Computed values

InGaZnO4 (amorphous), H atom (neighbours Zn at 1.64 Å (which has 3 O), In at 1.98 Å (5 O); nearest O at 2.70 and 2.76 Å) at an O vacancy holding one H (charge 0; as H on metal; the missing O was bonded to 3 In and 1 Zn; nearest metals Zn at 1.8 Å, In at 2.2 Å, In at 2.4 Å, In at 2.6 Å and Zn at 3.0 Å) by HSE06 on r2SCAN geometries (remark: a learned potential made the glass; it may ionize in a larger cell; this form is never the stable one in HSE06) -> l = 0 component of the spin population in the atom's PAW augmentation sphere 0.001 electrons
amorphous Ga-Zn oxide (Ga:Zn = 1:1), Zn atom (neighbours O at 1.92, 2.09 and 2.27 Å; nearest metal Zn at 2.65 Å; 3.43 Å from the defect) with the most spin in its sphere at an O vacancy holding one H (charge 0; as H on metal; the missing O was bonded to 2 Ga and 1 Zn; nearest metals Ga at 1.9 Å, Ga at 2.0 Å, Zn at 3.4 Å, Ga at 3.7 Å and Ga at 3.7 Å) by HSE06 on r2SCAN geometries (remark: a learned potential made the glass; this form is never the stable one in HSE06) -> l = 0 component of the spin population in the atom's PAW augmentation sphere 0.165 electrons, p-projected spin density integrated over the atomic PAW sphere 0.074 electrons, d-orbital spin population in the atom's PAW sphere -0.007 electrons
amorphous InGaZnO_x (In/Ga/Zn molar ratio 1/4/1), In atom (neighbours O at 2.02, 2.11, 2.13, 2.15 and 2.29 Å; nearest metal Ga at 2.91 Å; 5.43 Å from the defect) at an O vacancy holding one H (charge 0; as H on metal; the missing O was bonded to 1 In and 2 Ga; nearest metals Ga at 1.7 Å, Ga at 1.9 Å, In at 2.4 Å, Ga at 3.4 Å and Zn at 3.5 Å) by DFT-r2SCAN (remark: a learned potential made the glass; it may ionize in a larger cell; this form is never the stable one in HSE06) -> l = 0 component of the spin population in the atom's PAW augmentation sphere 0.007 electrons, p-projected spin density integrated over the atomic PAW sphere 0.002 electrons, d-orbital spin population in the atom's PAW sphere 0.001 electrons
amorphous In-Zn mixed oxide with a molar In-to-Zn ratio of 1:1, Zn atom (neighbours O at 1.88, 1.90 and 1.95 Å; nearest metal In at 3.02 Å; 4.5 Å from the defect) at an O vacancy holding one H (charge 0; as H on metal; the missing O was bonded to 3 In; nearest metals In at 2.0 Å, In at 2.3 Å, Zn at 2.8 Å, In at 2.8 Å and Zn at 3.2 Å) by HSE06 on r2SCAN geometries (remark: a learned potential made the glass; it may ionize in a larger cell; this form is never the stable one in HSE06) -> l = 0 component of the spin population in the atom's PAW augmentation sphere 0.010 electrons, p-projected spin density integrated over the atomic PAW sphere 0.021 electrons, d-orbital spin population in the atom's PAW sphere 0.012 electrons
Ga2O3 (amorphous), Ga atom (neighbours O at 1.88, 1.91 and 1.91 Å; nearest metal Ga at 3.00 Å; 3.88 Å from the defect) with the most spin in its sphere at an O vacancy holding one H (charge 0; as H on metal; the missing O was bonded to 3 Ga; nearest metals Ga at 1.9 Å, Ga at 2.1 Å, Ga at 2.1 Å, Ga at 3.1 Å and Ga at 3.6 Å) by LAK on r2SCAN geometries (remark: a learned potential made the glass; this form is never the stable one in HSE06) -> l = 0 component of the spin population in the atom's PAW augmentation sphere 0.217 electrons, p-projected spin density integrated over the atomic PAW sphere 0.095 electrons, d-orbital spin population in the atom's PAW sphere 0.001 electrons